DFT results

DFT-r2SCAN gives Zr2Ti3N5 [R-3m] a density of states within about 0.4 eV of the Fermi level of 0.363 states/eV per atom.
r²SCAN+D3(BJ) predicts that the (11-20) NaCuCl2 surface [P3m1, no. 156] (t_film = 4.1 Å) has an ionization potential of 4.45 eV.
MACE-MPA-0 (machine-learned potential) gives the (11-20) surface of Ta2W2CN3 [P3m1] (4.4 Å film) a surface energy of 2.30 J/m².
DFT-PBEsol predicts that ordered SnS1.5Te0.5 [R-3m, no. 166] has a density of 5.008 g/cm³, a mean distance to the nearest neighbour of 2.640 Å, a lattice constant a of 7.722 Å, a lattice constant c of 17.77 Å and a mean distance from Te to its 3 nearest neighbours of 2.897 Å.
DFT-PBEsol predicts that Cu3Cd3P4 [P-43m] has a lattice constant a of 5.673 Å, a density of 5.928 g/cm³, a mean distance to the nearest neighbour of 2.436 Å and a mean distance from Cd to its 8 nearest neighbours of 2.752 Å.
r²SCAN+SOC predicts that the point defect N_C (next to 3 Nb and 3 Ta) in HfTa2Nb2C5 [Cm, no. 8] (on 1 of 15 sublattice sites) (remark: doubtful: it includes the strain energy of another functional's geometry) has a substitution energy of -0.99 eV.
When Mg0.5Zn0.5O (alloy) is measured, the band gap is 4.5 eV (film, metastable solid solution). AM05 predicts that the neutral point defect Zn_Mg in ordered Mg0.5Zn0.5O [R3m, no. 160] (28-atom supercell under +3% (0001) biaxial strain ({111} of the parent cubic lattice)) has a calculated widest gap near the Fermi level of 1.496 eV and a calculated gap between filled and empty levels of 1.496 eV.
DFT-PBE gives Sn2CGe [P-4m2, no. 115] a density of states within about 0.4 eV of the Fermi level of 0.212 states/eV per atom.